r²SCAN predicts that a NiAs-type platinum monobismuthide(11$\bar{2}$0) slab (P6$_{3}$/mmc) (4.4-Å-thick slab) (remark: doubtful: it includes the strain energy of another functional's geometry) has a specific surface energy of 0.43 J m-2.